{"compound": "Co2Rh3Ca2B4", "space_group": "No. 69", "method": "SevenNet-0 (machine-learned potential)", "volume [Å³/atom]": 13}